Calculated properties

At the DFT (r2SCAN) level, trigonal Sc₃ZrSn₂C₂(0001) (P3m1) (top layer Sc, then C, Sc, Sn and Sc) shows a work function of 4.03 eV.

According to DFT (r2SCAN), monoclinic ZnNbO₃F(20-1) (C2/m) (top layer F, then Zn and 2 O) has an outer atoms move out from slab middle (F) of 0.00 Å.